{"formula": "CCCCC adsorbed on Mo(110)", "xc": "rev-vdW-DF2", "remark": "this method missed its lab check", "reaction energy of formation from gaseous CH₄ and gaseous H₂ [eV]": 5.71}
{"formula": "CF₂C(O)CHC(CF₃)O on the (0001) surface of ruthenium", "xc": "rev-vdW-DF2", "remark": "this method missed its lab check", "formation energy ΔEf with respect to gaseous H₂O, CH₄, HF and H₂ [eV]": 7.57}
{"formula": "O interstitial defect in a low-density amorphous InGaZnO₄ network (5.24 g cm⁻³)", "case": "at a site where it rests at charge 0 as a peroxide ion, with O bonded to Ga at 1.86 Å, In at 2.18 Å, and O bonded to Zn at 2.02 Å, In at 2.18 Å, Fermi level at the conduction band minimum, against ½O2", "xc": "HSE06 (relaxed in HSE06)", "remark": "a learned potential made the glass; not checked against measurements, and a related check on crystals missed; one site in one model", "ΔEf (charge 0) [eV]": 0.82, "ΔEf (charge -1) [eV]": 0.27, "ΔEf (charge -2) [eV]": -1.06}
{"formula": "CHCHCHCCHCHO on the (111) surface of iridium", "xc": "RPBE//rev-vdW-DF2", "remark": "the same calculation in rev-vdW-DF2 missed its lab check", "energy of formation from CH₄(g), H₂O(g) and H₂(g) [eV]": 8.20}
{"formula": "nitrogen substituting for oxygen in amorphous indium gallium zinc oxide (In:Ga:Zn = 1:1:2)", "case": "originally fourfold-coordinated O site, 1.98 Å to Zn, 2.11 Å to In, 2.13 Å to Zn, 2.21 Å to In, Fermi level at the bottom of the conduction band, ½N₂ and ½O₂ as references", "xc": "r2SCAN meta-GGA", "remark": "a learned potential made the glass; not checked against measurements, and a related check on crystals missed; one site in one model", "ΔEf (charge +1) [eV]": 5.24, "ΔEf (charge -1) [eV]": 3.87}
{"formula": "surface-bound CH₃CH₂C on silicon-terminated tetragonal MoSi₂(112)", "xc": "r2SCAN+rVV10//rev-vdW-DF2", "remark": "the same calculation in rev-vdW-DF2 missed its lab check", "reaction energy of formation from gaseous CH₄ and gaseous H₂ [eV]": 2.15}
{"formula": "BCl₂ on the (111) surface of rhodium", "xc": "RPBE//rev-vdW-DF2", "remark": "the same calculation in rev-vdW-DF2 missed its lab check", "energy of formation from HCl(g), BH₃(g) and H₂(g) [eV]": -2.15}
{"formula": "fluorine substituting for oxygen in amorphous indium gallium zinc oxide (In:Ga:Zn = 2:1:3)", "case": "threefold O site in the pristine host with Zn at 1.89 Å and In at 2.05 and 2.12 Å, EF = EC, ½F₂ and ½O₂ as references", "xc": "DD-PBE0", "remark": "a learned potential made the glass; not checked against measurements; one site in one model; includes a lasting rearrangement of the glass", "ΔEf (charge -1) [eV]": 0.03}
{"formula": "an O vacancy near the interface of amorphous HfO2 on amorphous InGaZn4O7", "case": "5.5 Å into the amorphous HfO2 from interface 2, at a site bonded to 4 Hf, Fermi level at the VBM of amorphous InGaZn4O7, against O2 molecules", "xc": "HISS", "remark": "one site in one model; not checked against measurements", "ΔEf, charge state 0 [eV]": 6.52}
{"formula": "Ti(CH3CH(CH2)CH3)I3 adsorbed on Al-terminated γ-TiAl(110)", "xc": "RPBE//rev-vdW-DF2", "remark": "the same calculation in rev-vdW-DF2 missed its lab check", "formation energy referenced to solid Ti and gas-phase CH₄, HI and H₂ [eV]": -0.79}
{"formula": "CH₃C(CH)CH₂ adsorbed on the N/Ti-terminated TiN(100) surface", "xc": "RPBE//rev-vdW-DF2", "remark": "the same calculation in rev-vdW-DF2 missed its lab check", "reaction energy of formation from gaseous CH₄ and gaseous H₂ [eV]": 5.45}